Computed values

When Ag1 Cu1 Ge1 Hg1 Te4 (#82) (-0.8% uniaxial strain along [110]) is calculated with r2SCAN, the strain energy is 0.281 meV/atom and the σ (uniaxial, tension positive) is -0.367 GPa.

We ran MACE-MPA-0 (machine-learned potential) on Ga2 Se1 Te1 (#46) (-1.5% biaxial strain in the (001) plane) and found that its strain energy is 2.263 meV/atom and its avg. in-plane stress (+ = tension) is -0.847 GPa.

We ran rigid-ion Morse (force field) on K2NiF4-type dicalcium germanate (#139) (-1.5% biaxial strain in the (001) plane) and found that its strain energy is 4.484 meV/atom and its avg. in-plane stress (+ = tension) is -4.228 GPa.

When Cu2 S1 Se3 Sn1 Zn1 (#1) (-0.5% uniaxial strain along [001]) is calculated with r2SCAN, the strain energy is 0.137 meV/atom and the σ (uniaxial, tension positive) is -0.382 GPa.